1. Al₃BC₃ in P6₃cm: r2SCAN bulk modulus 159 GPa [lab value: Al3BC3 (phase not stated): bulk modulus = 123 GPa (ceramic)]
2. Gd₃Ni₂Si₂N₃ in I4/mmm: r2SCAN bulk modulus 162 GPa
3. LiCo3O6 in C2/m: r2SCAN bulk modulus 86 GPa
4. Na2Cu5Si4O14 in P-1: r2SCAN bulk modulus 62 GPa
5. CdGa₄As₄Se in R3m: r2SCAN bulk modulus 67 GPa
6. Ba₃Ti₃O₈ in P4/mmm: r2SCAN bulk modulus 141 GPa
7. Nd2MgIr2 in Immm: r2SCAN bulk modulus 94 GPa
8. Ti₂Ni₃Si in P6₃/mmc: PBEsol bulk modulus 202 GPa